Calculated properties

Formula & Space group & Case & Functional & E_vac − E_VBM [eV] \\
\hline
AlInPSb & R3m & (11-20) face, 4.3 Å film & r2SCAN & 5.55 \\